First-principles data

Crystal & Space group & Case & Functional & Remark & Formation enthalpy [eV] \\
\hline
Al$_6$RhBa & P4/mmm & point defect Al$_{\mathrm{Rh}}^{×}$, 32-atom cell, μ$_i$ = μ$_i$(pure element) & r²SCAN+SOC & doubtful & 2.16 \\
AlCu$_3$La$_2$ & P6$_3$/mmc & point defect V$_{\mathrm{Cu}}^{×}$, 36-atom cell, μ$_i$ = μ$_i$(pure element) & MACE-MPA-0 (machine-learned potential) & - & 0.97 \\
In2Ga3P3Sb2 & Cm & neutral P-on-Sb antisite (next to 3 Ga and 1 In), 30-atom cell, from the pure elements & PBEsol & - & -0.52 \\
Ga$_3$Rh$_2$Ru & P$\bar{3}$m1 & point defect V$_{\mathrm{Ru}}^{×}$, 36-atom cell, μ$_i$ = μ$_i$(pure element) & PET-MAD-S 1.6 (machine-learned potential) & - & 0.59 \\
TaNiSr$_2$O$_6$ & I4/m & point defect Ta$_{\mathrm{Sr}}^{×}$, 40-atom cell, μ$_i$ = μ$_i$(pure element) & HSE06 & doubtful: it includes the strain energy of another functional's geometry & -1.28 \\
ordered Hf$_{0.5}$Zr$_{0.5}$SSe & P2$_1$/m & point defect Zr$_{\mathrm{Hf}}^{×}$, 24-atom cell, μ$_i$ = μ$_i$(pure element) & LAK & doubtful: it includes the strain energy of another functional's geometry & 0.06 \\
Al$_7$Ba$_2$Ge & P$\bar{4}$m2 & point defect V$_{\mathrm{Ge}}^{×}$, 40-atom cell, μ$_i$ = μ$_i$(pure element) & PBEsol & - & 1.30 \\
Pb$_2$FeLiO$_6$ & R3 & point defect V$_{\mathrm{Fe}}^{×}$, 40-atom cell, μ$_i$ = μ$_i$(pure element) & HSE06 & doubtful: it includes the strain energy of another functional's geometry & 8.17 \\
Pt$_5$Pd$_3$Si$_2$Ge$_6$ & Pm & point defect Pd$_{\mathrm{Pt}}^{×}$ (next to 5 Ge, 2 Pd, 2 Pt and 1 Si), 32-atom cell, μ$_i$ = μ$_i$(pure element) & HSE06 & doubtful: it includes the strain energy of another functional's geometry & 0.13 \\
IrRuCaSi$_2$ & I$\bar{4}$m2 & point defect V$_{\mathrm{Ir}}^{×}$, 25-atom cell, μ$_i$ = μ$_i$(pure element) & r²SCAN-L & doubtful: it includes the strain energy of another functional's geometry & 3.02 \\
Ag$_2$Pd$_6$B & Fm$\bar{3}$m & point defect V$_{\mathrm{B}}^{×}$, 36-atom cell, μ$_i$ = μ$_i$(pure element) & HSE06 & doubtful: it includes the strain energy of another functional's geometry & 2.08 \\
CoAuNa$_2$O$_4$ & Amm2 & point defect V$_{\mathrm{Co}}^{×}$, 32-atom cell, μ$_i$ = μ$_i$(pure element) & r²SCAN+rVV10 & not the ground state & 5.69 \\
scandium monotelluride & P4/nmm & point defect V$_{\mathrm{Te}}^{×}$, 32-atom cell, Sc-rich growth conditions & PET-MAD-S 1.6 (machine-learned potential) & - & 1.26 \\
ordered InP$_{0.6}$Sb$_{0.4}$ & C2 & point defect V$_{\mathrm{P}}^{×}$ (site 2 of 2), 40-atom cell, μ$_i$ = μ$_i$(pure element) & mBEEF & doubtful: it includes the strain energy of another functional's geometry & 2.21 \\
Au3In4 & C2/m & neutral In vacancy (10-fold site), 28-atom cell, Au-rich & r²SCAN & - & 0.46 \\
Zn$_3$Hg$_2$CdTe$_6$ & Cm & point defect Cd$_{\mathrm{Hg}}^{×}$ (site 2 of 2), 36-atom cell, μ$_i$ = μ$_i$(pure element) & PBEsol & - & -0.48 \\
Ti$_5$Ge$_2$Si & Fmmm & point defect Si$_{\mathrm{Ge}}^{×}$, 32-atom cell, μ$_i$ = μ$_i$(pure element) & PBEsol & - & -0.28 \\
Al$_2$Ga$_6$N$_5$P$_3$ & Pm & point defect V$_{\mathrm{Ga}}^{×}$ (site 2 of 6), 32-atom cell, μ$_i$ = μ$_i$(pure element) & PBEsol & doubtful & 5.13 \\
AgPd$_7$ & Fm$\bar{3}$m & point defect V$_{\mathrm{Pd}}^{×}$ (next to 2 Ag and 10 Pd), 32-atom cell, Ag-rich growth conditions & PET-OMat-S (machine-learned potential) & - & 1.14 \\
Pt$_3$Hf$_2$Mg$_2$ & R3m & point defect V$_{\mathrm{Pt}}^{×}$ (site 1 of 3), 28-atom cell, μ$_i$ = μ$_i$(pure element) & PBEsol & - & 3.75 \\
ordered HfS$_{0.2}$Se$_{1.8}$ & P3m1 & point defect V$_{\mathrm{Se}}^{×}$ (site 3 of 9), 45-atom cell, μ$_i$ = μ$_i$(pure element) & rVV10 & - & 3.52 \\
Cu$_3$Ir$_4$O$_{12}$ & Im$\bar{3}$ & point defect Cu$_{\mathrm{Ir}}^{×}$, 38-atom cell, μ$_i$ = μ$_i$(pure element) & PET-OMAD-S (machine-learned potential) & - & 0.72 \\
Cs$_3$PS$_3$ & R3m & point defect Cs$_{\mathrm{i}}^{×}$, 56-atom cell, μ$_i$ = μ$_i$(pure element) & r²SCAN+D4 & - & 2.14 \\
Sn$_3$HfS$_6$Se$_2$ & C2/m & point defect F$_{\mathrm{i}}^{×}$, 24-atom cell, μ$_i$ = μ$_i$(pure element) & PET-MAD-S 1.6 (machine-learned potential) & - & -2.07 \\
ZnCuPt$_2$ & R$\bar{3}$m & point defect V$_{\mathrm{Cu}}^{×}$, 36-atom cell, μ$_i$ = μ$_i$(pure element) & r²SCAN+SOC & doubtful: it includes the strain energy of another functional's geometry & 0.92 \\
Ga$_3$Nb$_4$Ta & C2/c & point defect V$_{\mathrm{Ta}}^{×}$, 32-atom cell, μ$_i$ = μ$_i$(pure element) & PET-OMAD-S (machine-learned potential) & - & 2.32 \\
Ba2 Cu2 Se5 Th1 & C2/m & neutral Cu-on-Se antisite (site 1 of 3), 30-atom cell, from the pure elements & PBEsol & - & 3.73 \\
TlHgRbCl$_6$ & P312 & point defect O$_{\mathrm{i}}^{×}$, 27-atom cell, μ$_i$ = μ$_i$(pure element) & PBEsol & - & 0.54 \\
AuMg$_2$ & Pnma & point defect Mg$_{\mathrm{Au}}^{×}$, 24-atom cell, Au-rich growth conditions & LDA & doubtful: it includes the strain energy of another functional's geometry & 2.52 \\
Mo$_2$NbVO$_{10}$ & P4mm & point defect v$_{\mathrm{O}}^{×}$ (next to 1 Nb), 28-atom cell, μ$_i$ = μ$_i$(pure element) & LDA & doubtful: it includes the strain energy of another functional's geometry & 5.50 \\
Nb$_2$TaZr & P4/mmm & point defect Zr$_{\mathrm{Ta}}^{×}$, 32-atom cell, μ$_i$ = μ$_i$(pure element) & PET-MAD-S 1.6 (machine-learned potential) & - & 0.52 \\
PtSnTa2Se8 & P3m1 & neutral Se vacancy (site 7 of 8), 36-atom cell, from the pure elements & OFR2 & doubtful: it includes the strain energy of another functional's geometry & 2.58 \\